Simulation summary

mBEEF gives a neutral antimony vacancy in rhombohedral Y8SnSb3Te4 in R-3m, #166 (32-atom supercell, elemental reference states) (remark: doubtful: it includes the strain energy of another functional's geometry) a formation energy of 3.6 eV.
r²SCAN+SOC gives the (10-11) facet of rhombohedral Sr4S3 in R-3m, #166 (3.6 Å thick layer) a work function of 2.7 eV.